TaMnPd6 in P4/mmm (at 10 GPa) was studied in HSE06 hybrid DFT, where its calculated band-gap energy equals 0.0 eV.